BaNbNO2 (P4mm) was studied in DFT (r2SCAN), where its maximum phonon frequency at Γ (simulation cell) equals 926.8 cm^-1.

Li8SF6 (R-3, rhombohedral) was studied in hybrid DFT (HSE06), where its theoretical smallest valence-to-conduction band gap at the same k-point equals 6.298 eV.

Sr2LaTaSe6 (R-3, rhombohedral) was studied in DFT (r2SCAN), where its hole effective mass (harmonic mean over directions) equals 0.382 m_0.

Within WC, TeO3 (R-3c) (-3% biaxial strain in the (11-20) plane) is found to have a theoretical smallest valence-to-conduction band gap at the same k-point of 1.904 eV.

Within DFT (r2SCAN), Mg6NiPtPd4 (I4/mmm, tetragonal) (+0.8% axial strain in the [001] direction) is found to have a theoretical electronic band gap of 0.0 eV.

Within DFT (LDA), TiGe (P4/mmm) is found to have an average DOS within approximately ±0.2 eV of the Fermi level of 0.818 states/eV per atom.

Within DFT (r2SCAN), In5N2P2Sb (R3m, rhombohedral) is found to have a theoretical electronic band gap of 0.0 eV.

MgSe (P42/mnm) (+0.8% biaxial strain in the (100) plane) was studied in DFT (r2SCAN), where its theoretical smallest valence-to-conduction band gap at the same k-point equals 3.280 eV. In the lab, unstrained MgSe (zincblende, F-43m) shows a band gap of 4.0 eV.